HLE17 gives the (110) surface of ScZrN2 (P4/mmm) (11.3 Å film) a work function of 2.95 eV.
MS-PBEl gives a cubic YbHg(110) slab (Pm3̄m, #221) (15.6 Å film) a work function of 3.11 eV.
PBEsol gives the (010) surface of Sr2PdAg (P21/m) (6.9 Å film) a work function of 2.96 eV.
HSE06 gives an orthorhombic MnFe₂Ga(010) slab (Immm, #71) (4.0 Å film) a work function of 4.26 eV.
r2SCAN+rVV10 gives a tetragonal Y₄ScAg₅(101) slab (P4/mmm, #123) (10.3 Å film) a work function of 3.57 eV.
r2SCAN gives an orthorhombic Ta₂Pd(010) slab (Fmmm, #69) (12.8 Å film) a work function of 4.28 eV.
r2SCAN gives a (001)-oriented slab of ZrGa₂Al₃ (about 12 Å thick (on the ordered crystal's own axes), with Ge for the outermost Al) a work function of 4.17 eV.
r2SCAN predicts that the (100) surface of MoSi2-type Au2Al (I4/mmm) (8.3 Å film) has a work function of 4.53 eV.
HSE06 predicts that an isolated sheet of NbMo₃S₄Se₄ has a work function of 5.82 eV.
r2SCAN predicts that a tetragonal WCo₂Al(110) slab (P4/mmm, #123) (3.8 Å film) has a work function of 4.63 eV.
PBEsol gives a tetragonal SrIrCoSi₂(100) slab (I4̄m2, #119) (6.0 Å film) a work function of 3.85 eV.
LDA predicts that a hexagonal IrCo(112̄0) slab (P6̄m2, #187) (4.0 Å film) has a work function of 5.00 eV.